{"compound": "La3O4Cl", "space_group": "P4/mmm, tetragonal", "method": "r²SCAN", "ρ_calc [g cm⁻³]": 5.49, "ΔE vs. competing phases [meV/atom]": 58, "cohesive energy of the solid [eV/atom]": 6.62}
{"compound": "HfNi4Si2", "space_group": "P42/mnm", "system": "(210) surface, no spin", "method": "r²SCAN", "surface formation energy [J/m²]": 2.38}
{"compound": "Pr2HfS5", "space_group": "Pnma", "method": "HSE", "remark": "4f levels left out", "theoretical direct band gap [eV]": 1.79, "theoretical band-gap energy (incl. SOC) [eV]": 1.76}
{"compound": "KC2Sb", "space_group": "Immm, orthorhombic", "method": "r²SCAN", "shear modulus [GPa]": 32, "E-modulus [GPa]": 78}